Calculated properties

With hybrid DFT (HSE06), we obtain for Al₃RhNb₂ (P6₃/mmc, No. 194) a density of states within about 0.4 eV of the Fermi level of 0.475 states/eV per atom.
With HSE03, we obtain for Zn₄AgCa₂Ge₃ (P-4m2, No. 115) a density of states within about 0.4 eV of the Fermi level of 0.229 states/eV per atom.
Calculations on Y5Sb3 (P63/mcm) with SOGGA11 yield a density of states within about 0.4 eV of the Fermi level of 0.799 states/eV per atom.
Calculations on a Co atom occupying a Ru lattice site (site 4 of 5) in IrRu₄ (P-6m2, No. 187) (4.17% Co) with r2SCAN-L yield a density of states within about 0.4 eV of the Fermi level of 0.896 states/eV per atom.
With DFT (r2SCAN), we obtain for a neutral Sn vacancy (site 1 of 3) in Sn3Si4C3 (Cm) (30-atom cell) (remark: doubtful: a label or description may not fit the structure that was computed) a density of states within about 0.4 eV of the Fermi level of 0.140 states/eV per atom.
Calculations on a Ru atom occupying a Fe lattice site in Fe₂UP₂ (I4/mmm, No. 139) (1 in 10) with DFT (PBEsol) yield a density of states within about 0.4 eV of the Fermi level of 1.474 states/eV per atom, a spin polarisation near the Fermi level of 11.69 %, a net spin moment of the cell of 1.588 μB and a largest spin moment on one atom of 0.645 μB.
Calculations on a Si atom occupying a Ge lattice site in Rh₃Ge₂ (P-3m1, No. 164) (1 in 12) with N12 (remark: doubtful) yield a density of states within about 0.4 eV of the Fermi level of 0.325 states/eV per atom.
With HSE12, we obtain for a neutral Ti vacancy in Nb₅TiC₃ (R3, No. 146) (36-atom cell) a density of states within about 0.4 eV of the Fermi level of 0.370 states/eV per atom.
With LAK, we obtain for SnAl₃Pt₄La₂ (P-4m2, No. 115) a density of states within about 0.4 eV of the Fermi level of 0.528 states/eV per atom.
Calculations on a S atom occupying a B lattice site (9-fold site) in Pd₅Ba₂B₄ (C2/m, No. 12) (1 in 12) with DFT (PBEsol) yield a density of states within about 0.4 eV of the Fermi level of 0.304 states/eV per atom.
Calculations on a Ta atom occupying a Hf lattice site (site 1 of 2) in NbTiHf₂Si₈ (Pm, No. 6) (1 in 4) with DFT (r2SCAN) yield a density of states within about 0.4 eV of the Fermi level of 0.357 states/eV per atom.
Calculations on Au substituting for Co in NpCo2 (Fd-3m) (1 in 16) with BEEF-vdW yield a density of states within about 0.4 eV of the Fermi level of 2.434 states/eV per atom, a spin polarisation near the Fermi level of 9.75 %, a net spin moment of the cell of 6.347 μB and a largest spin moment on one atom of 2.742 μB.
With r2SCAN+D3(BJ), we obtain for an As atom occupying a Te lattice site (site 1 of 2) in TiTe₂ (P6₃mc, No. 186) (1 in 16) a density of states within about 0.4 eV of the Fermi level of 0.374 states/eV per atom.
With DFT (r2SCAN), we obtain for a Pt atom occupying a Pd lattice site in FeSi-type AlPd (1 in 16) a density of states within about 0.4 eV of the Fermi level of 0.258 states/eV per atom.
Calculations on a Bi atom occupying a Sb lattice site in IrHf₆Sb₂ (P31m, No. 157) (1 in 6) with TM yield a density of states within about 0.4 eV of the Fermi level of 0.623 states/eV per atom.
Calculations on a sheet of Hf3ZrTiSe9Cl (middle pair) with hybrid DFT (HSE06) yield a density of states within about 0.4 eV of the Fermi level of 0.240 states/eV per atom.
With hybrid DFT (HSE06), we obtain for MoP (P3m1, No. 156) a density of states within about 0.4 eV of the Fermi level of 0.319 states/eV per atom.
Calculations on Ti₃Sb (I4/mmm, No. 139) with DFT (PBEsol) yield a density of states within about 0.4 eV of the Fermi level of 1.284 states/eV per atom, a spin polarisation near the Fermi level of 2.59 % and a largest spin moment on one atom of 0.361 μB.
Calculations on a neutral Ag-on-Cu antisite defect in Cu₂Ag (Fd-3m, No. 227) (48-atom cell) with hybrid DFT (HSE06) yield a density of states within about 0.4 eV of the Fermi level of 0.230 states/eV per atom.
With hybrid DFT (HSE06), we obtain for a Ti atom occupying a W lattice site in epsilon-W₂C (1 in 18) a density of states within about 0.4 eV of the Fermi level of 0.408 states/eV per atom.
Calculations on a Ru atom occupying a Co lattice site (next to 4 Co and 8 Fe) in PdCo₃Fe₄ (I4/mmm, No. 139) (1 in 12) with DFT (PBEsol) yield a density of states within about 0.4 eV of the Fermi level of 0.900 states/eV per atom, a spin polarisation near the Fermi level of -51.81 %, a net spin moment of the cell of 65.47 μB and a largest spin moment on one atom of 2.823 μB.
With DFT (r2SCAN), we obtain for a Mn atom occupying a Cr lattice site (next to 1 Cr, 1 Se and 5 Te) in Cr₅Te₆Se₂ (C2/m, No. 12) (1 in 10) a density of states within about 0.4 eV of the Fermi level of 0.285 states/eV per atom, a spin polarisation near the Fermi level of 60.55 %, a net spin moment of the cell of 29.54 μB and a largest spin moment on one atom of 3.740 μB.
With mBEEF, we obtain for a neutral Ta vacancy in V₃WTa₂C₆ (C2/m, No. 12) (24-atom cell) a density of states within about 0.4 eV of the Fermi level of 0.397 states/eV per atom.
Calculations on a Nb atom occupying a Ti lattice site in Ir₆Ti₂B (Fm-3m, No. 225) (1 in 8) with r2SCAN-L yield a density of states within about 0.4 eV of the Fermi level of 0.449 states/eV per atom.
With hybrid DFT (HSE06), we obtain for a vanadium atom occupying a Cr lattice site in FeCrLaP₂ (I-4m2, No. 119) (1 in 5) a density of states within about 0.4 eV of the Fermi level of 0.301 states/eV per atom, a spin polarisation near the Fermi level of -5.00 %, a net spin moment of the cell of 18.92 μB and a largest spin moment on one atom of 2.160 μB.
Calculations on Al₃CuNi₂ (P2₁/m, No. 11) with AM05 yield a density of states within about 0.4 eV of the Fermi level of 0.294 states/eV per atom.
With OFR2, we obtain for TiMo3S5Se3 (Cm) a density of states within about 0.4 eV of the Fermi level of 0.316 states/eV per atom.
With HSEsol, we obtain for Ge substituting for C (next to 4 W) in W2TiSiC4 (P3m1) (1 in 16) (remark: doubtful: the average over energy may be far from the value at the Fermi level itself, and can even change the other way) a density of states within about 0.4 eV of the Fermi level of 0.340 states/eV per atom.
With vdW-DF-cx, we obtain for the neutral N interstitial in Al₅NiRu₅Nb (I-4m2, No. 119) (24-atom cell) a density of states within about 0.4 eV of the Fermi level of 0.276 states/eV per atom.
Calculations on Sb substituting for Sc (15-fold site) in Sc5Si3 (P63/mcm) (1 in 20) with DFT (PBEsol) yield a density of states within about 0.4 eV of the Fermi level of 0.680 states/eV per atom.
With rMS-RPBEl, we obtain for Ta2NbWSi8 (P2/m) a density of states within about 0.4 eV of the Fermi level of 0.259 states/eV per atom.
Calculations on Zn substituting for Pd in Sc4RhPd2In (R-3m) (1 in 8) with hybrid DFT (HSE06) yield a density of states within about 0.4 eV of the Fermi level of 0.450 states/eV per atom.